Calculated properties

According to ωB97M-V/SMD//B3LYP-D4, the second transition state in the aqueous cleavage of the Sn-O bond of Sn(OH)3-OSn(OH)2CH3 (a cluster model of a tin-oxo resist) by HF with H3O⁺ (3 further explicit waters, etchant at 1 mol/L, its parts already together, a path on which the metal first binds the new group; at this point: Sn-O breaks) has a Sn-O Wiberg bond order (bond to the leaving group) of 0.05, an intrinsic atomic orbital charge on the central Sn of 2.02 e and an intrinsic atomic orbital charge on the leaving O of -0.91 e.